When SiHCl₃* dissociation to SiCl₃* + H* on the (110) face of Si-terminated Mo₃Si carrying 3.7 N(CH₃)₂ per nm² (surface cell area 1.35 nm²) is calculated with RPBE//rev-vdW-DF2 (remark: the layer rearranges into a higher form than its reference, and a lower one may exist; the search may have missed a lower arrangement of the layer; the reactant is unbound in this method, so this means little), the transition-state energy relative to the adsorbed reactant is 1.25 eV.
We ran RPBE//rev-vdW-DF2 on the reaction IrCp(CO)2* → IrCp(CO)* + CO* on Ir(211) precovered with 5.5 H per nm² (surface cell area 1.82 nm²) (remark: an adsorbate's ring lies on the surface, and has nearly left its metal) and found that its transition-state energy relative to the adsorbed reactant is 0.02 eV.
When the reaction Ru(PhEt)(chd)* → Ru(PhEt)* + chd* on Ru(0001) precovered with 7.5 O per nm² (1.59 nm² cell, PhEt: ethylbenzene, chd: 1,3-cyclohexadiene) is calculated with r²SCAN+rVV10//rev-vdW-DF2 (remark: the same calculation in rev-vdW-DF2 missed its lab check on clean surfaces' barriers; the path may rise further; only an estimate, as no saddle converged), the transition-state energy relative to the adsorbed reactant is 1.37 eV.
We ran r²SCAN+rVV10//rev-vdW-DF2 on the reaction Rh(CH2CHCH2)(CO)2* → Rh(CH2CHCH2)(CO)* + CO* on Rh(211) precovered with 7.5 NH per nm² (1.07 nm² cell) (remark: the same calculation in rev-vdW-DF2 missed its lab check on clean surfaces' barriers; the layer rearranges into a higher form than its reference, and a lower one may exist; an earlier saddle may be higher; the slab's lower magnetic state isn't used) and found that its transition-state energy relative to the adsorbed reactant is 0.06 eV, its transition-state level on the energy profile, with the gas-phase reactant as zero is -2.65 eV and its transition-state destabilization relative to the clean surface, both energies referenced to the gas (positive = less stable) is 2.12 eV.
When the reaction CH3OH* → CH3O* + H* on Mo(110) precovered with 10.7 O per nm² (1.12 nm² cell) is calculated with rev-vdW-DF2 (remark: this method missed its lab check on clean surfaces' barriers; the layer has a lower arrangement that the search missed), the transition-state energy relative to the adsorbed reactant is 0.65 eV and the transition-state destabilization relative to the clean surface, both energies referenced to the gas (positive = less stable) is 0.21 eV.
When the reaction Al(C2H5)3* → Al(C2H5)2* + C2H5* on Al-terminated RuAl(100) precovered with 11.2 F per nm² (1.07 nm² cell) is calculated with RPBE//rev-vdW-DF2 (remark: the layer rearranges into a higher form than its reference, and a lower one may exist; it may split as it lands), the transition-state energy relative to the adsorbed reactant is 0.04 eV.
We ran RPBE//rev-vdW-DF2 on the reaction Ni(CH2CHCH)* → Ni* + CH2CHCH* on Ni-terminated δ-Ni2Si(100) (axes b < a < c) precovered with 8.6 SiCl per nm² (1.05 nm² cell) (remark: the layer rearranges into a higher form than its reference, and a lower one may exist; the layer has a lower arrangement that the search missed; the barrier may be far too high, as the path may not begin at the reactant's lowest pose; the saddle has no imaginary mode on a rigid slab) and found that its transition-state energy relative to the adsorbed reactant is 2.48 eV.
We ran r²SCAN+rVV10//rev-vdW-DF2 on the reaction Al(N(CH3)2)2(iPr-amd)* → Al(N(CH3)2)2* + iPr-amd* on Al-terminated NiAl(100) (iPr-amd: N,N'-diisopropylacetamidinate) (remark: the same calculation in rev-vdW-DF2 missed its lab check) and found that its transition-state energy relative to the adsorbed reactant is 0.84 eV and its transition-state level on the energy profile, with the gas-phase reactant as zero is -2.44 eV.
When the reaction OH* → H* + O* on Al/Cu-terminated η2-CuAl(001) (axes b < c < a) is calculated with optB88-vdW//rev-vdW-DF2 (remark: the same calculation in rev-vdW-DF2 missed its lab check), the transition-state energy relative to the adsorbed reactant is 0.96 eV.
We ran r²SCAN+rVV10//rev-vdW-DF2 on the surface reaction CH₃NH₂_ads → CH₃_ads + NH₂_ads on Ni₂Al₃(101̄1), Al termination (remark: the same calculation in rev-vdW-DF2 missed its lab check) and found that its transition-state energy relative to the adsorbed reactant is 1.65 eV and its transition-state level on the energy profile, with the gas-phase reactant as zero is 0.24 eV.
We ran r²SCAN+rVV10//rev-vdW-DF2 on the reaction Ni(CH2CHCH2)(Cp)* → Ni(CH2CHCH2)* + (Cp)* on Ni/Si-terminated NiSi(111) precovered with 2.6 H per nm² (surface cell area 1.16 nm²) (remark: the same calculation in rev-vdW-DF2 missed its lab check on clean surfaces' barriers; the layer rearranges into a higher form than its reference, and a lower one may exist; the barrier may be too high, as the path starts above the reactants' lowest state; DFT didn't follow the whole path) and found that its transition-state energy relative to the adsorbed reactant is 0.59 eV.
We ran optB88-vdW//rev-vdW-DF2 on the reaction CoCp(CO)2* → CoCp(CO)* + CO* on Co/Si-terminated CoSi(100) precovered with 5.1 CH3 per nm² (surface cell area 1.56 nm²) (remark: the same calculation in rev-vdW-DF2 missed its lab check on clean surfaces' barriers) and found that its transition-state energy relative to the adsorbed reactant is 1.08 eV, its transition-state level on the energy profile, with the gas-phase reactant as zero is -0.92 eV and its transition-state destabilization relative to the clean surface, both energies referenced to the gas (positive = less stable) is 1.00 eV.